Computed values

1. SiSe (Fm-3m): rev-vdW-DF2 Debye temperature (elastic) 397.0 K
2. Ba6SiGeO2 (I-42m), -1.5% uniaxial strain along [110]: mBEEF computed lowest direct band-gap energy E_dir 0.381 eV